titanium disilicide (111) (Fddd, No. 70) (outer planes as cut: Si/Si/Si/Ti at depths of 0.0/0.3/1.2/1.5 Å, axes: 4.8 × 8.3 × 8.5 Å) was studied in rev-vdW-DF2 (remark: not checked against measurements), where its E<sub>vac</sub> − E<sub>F</sub> equals 5.08 eV. When TiSi2 (Fddd) is measured, the work function is 4 eV.

Rh(111) with 1/4 ML of substitutional Au in the topmost layer was studied in RPBE (remark: the added element's arrangement is assumed), where its E<sub>vac</sub> − E<sub>F</sub> equals 5.06 eV.

Within RPBE on r²SCAN+rVV10 geometries, bare Pd(111) is found to have an E<sub>vac</sub> − E<sub>F</sub> of 5.08 eV.

Within RPBE on rescaled PBEsol geometries, iridium (221) (Fm-3m, No. 225) (miscut from (111), without reconstruction) (remark: not checked against measurements) is found to have an E<sub>vac</sub> − E<sub>F</sub> of 5.03 eV. In experiments on Ir (A1 (fcc), Fm-3m), the work function is 5.03 eV (thermionic emission).

Within rev-vdW-DF2, molybdenum disilicide (001) (I4/mmm, No. 139) (outer planes as cut: Mo/Si/Si/Mo at depths of 0.0/1.3/2.6/3.9 Å, axes: 3.2 × 3.2 × 7.9 Å) (remark: not checked against measurements) is found to have an E<sub>vac</sub> − E<sub>F</sub> of 4.19 eV. As measured, MoSi2 (I4/mmm) has a work function of 4.5 eV (approximate mid-value of reported values).

Within r²SCAN on r²SCAN+rVV10 geometries, the clean NiAl(110) surface is found to have an E<sub>vac</sub> − E<sub>F</sub> of 4.83 eV.

The (354) surface of Cu (Fm-3m) (unreconstructed, vicinal to (111)) was studied in RPBE on rescaled PBEsol geometries (remark: not checked against measurements), where its E<sub>vac</sub> − E<sub>F</sub> equals 4.36 eV. Experimentally, Cu (fcc, Fm-3m) has a work function of 4.65 eV (polycrystal, photoelectric).

Within RPBE//rev-vdW-DF2, niobium disilicide (11-20) (P6<sub>4</sub>22, No. 181) (outer planes as cut: Si2/Nb2Si2/NbSi2/Si2 at depths of 0.0/0.1/1.3/2.4 Å) (remark: not checked against measurements) is found to have an E<sub>vac</sub> − E<sub>F</sub> of 4.03 eV. Experiment gives NbSi2 (P6222) a work function of 4.18 eV (298 K).

dinickel silicide (102) (Pnma, No. 62) (outer planes as cut: Ni2/Ni/Ni/Si at depths of 0.0/0.5/0.9/1.1 Å, axes: 5.0 × 3.7 × 7.0 Å) was studied in rev-vdW-DF2 (remark: not checked against measurements), where its E<sub>vac</sub> − E<sub>F</sub> equals 4.94 eV. Experimentally, Ni2Si (Pnma) has a work function of 4.9 eV.

Within r²SCAN+rVV10//rev-vdW-DF2, Al<sub>3</sub>Ni<sub>2</sub> (01-11) (P-3m1, No. 164) (outer planes as cut: Al/Al/Ni/Al at depths of 0.0/1.1/1.4/1.9 Å, axes: 4.0 × 4.0 × 4.9 Å) (remark: not checked against measurements) is found to have an E<sub>vac</sub> − E<sub>F</sub> of 4.68 eV.

Within rev-vdW-DF2, zirconium trialuminide (101) (I4/mmm, No. 139) (outer planes as cut: Zr/Al/Zr/Al at depths of 0.0/0.5/0.9/1.4 Å, axes: 4.0 × 4.0 × 17.3 Å) (remark: not checked against measurements) is found to have an E<sub>vac</sub> − E<sub>F</sub> of 3.59 eV. Measurements on ZrAl3 (phase not stated) find a work function of 3.31 eV (1400 K, approximate).

Within LDA on rescaled PBEsol geometries, the (1 1 -2 10)-oriented surface of cobalt (P6<sub>3</sub>/mmc, No. 194) (miscut from (0001), without reconstruction) (remark: not checked against measurements) is found to have an E<sub>vac</sub> − E<sub>F</sub> of 4.89 eV.